DFT results

- Pt7In3 (space group C2/m), +1.6% uniaxial strain along [010]: SevenNet-0 (machine-learned potential) average volume per atom 17.0 Å³ per atom
- Ag5Al4 (space group I4/mmm): SCAN+rVV10 electronic DOS in a window of about ±0.2 eV centered on the Fermi energy 0.341 states/eV per atom